Simulation summary

compound  space group  system  theory  remark  surface energy σ [J m⁻²]
orthorhombic BAl<sub>2</sub>As<sub>2</sub>Sb (100)  Imm2, no. 44  3.9 Å slab  MACE-MPA-0 (machine-learned potential)  -  0.53
trigonal SrZn<sub>2</sub>AsSb (11-20)  P3m1, no. 156  4.3 Å slab  PBE  doubtful: it includes the strain energy of another functional's geometry  0.47
orthorhombic TiTa intermetallic  Cmmm, no. 65  (010)-oriented surface, 4.6 Å slab  EAM (force field)  -  1.65
beta-Y<sub>2</sub>Si<sub>2</sub>O<sub>7</sub> (110)  -  16.3 Å slab  LDA  doubtful: it includes the strain energy of another functional's geometry  1.23